First-principles data

rev-vdW-DF2 predicts that InSbTe3 (space group R3m) has a vacuum potential step across an isolated monolayer of 0.36 eV.